DFT results

YbRuO$_3$ (Pnma) by DFT (r2SCAN) → highest spin moment of any atom 0.786 μB